Simulation summary

* ScHf3N (space group Pmn2_1), (001) surface: r²SCAN surface energy 2.06 J/m²
* Cu2CdSiTe2Se2 (space group Fmm2), (111) surface: r2SCAN+rVV10 surface energy 0.52 J/m²
* 3R-CaGe2, (10-11) surface: r2SCAN+rVV10 surface energy 1.03 J/m²
* Mn7Pt9 (space group I4/mmm), (101) surface: r²SCAN surface energy 2.04 J/m²
* Sc6SbO12 (space group R-3), (21-31) surface: r²SCAN surface energy 0.85 J/m²
* ordered MgTe0.25S0.75 (space group R3m), (11-20) surface: r2SCAN+rVV10 surface energy 0.57 J/m²
* double perovskite Cs2NaBiCl6, (111) surface: r2SCAN+rVV10 surface energy 0.29 J/m²
* LiBi4Nb3O14 (space group C2/c), (11-2) surface: r2SCAN+rVV10 surface energy 0.94 J/m²
* Ag3BO3 (space group R-3c), (01-15) surface: r2SCAN+rVV10 surface energy 0.73 J/m²
* Al2BP3O12 (space group P6_3/m), (0001) surface: r²SCAN surface energy 0.94 J/m²
* Hf3MoZn2 (space group P-3m1), (10-14) surface: r²SCAN surface energy 2.25 J/m²
* GaS (space group R3m), (11-20) surface: r²SCAN surface energy 0.81 J/m²